{"formula": "vertical PtSSe/MoTe2 heterostructure of monolayers", "xc": "r2SCAN+rVV10", "E_bind [meV/Å²]": 15.9, "interlayer separation [angstrom]": 3.69, "interface dipole barrier [eV]": 0.0911}
{"formula": "MoSe2 on PdSe2", "xc": "r2SCAN+rVV10", "E_bind [meV/Å²]": 16.1, "interlayer separation [angstrom]": 3.36, "interface dipole barrier [eV]": -0.0295}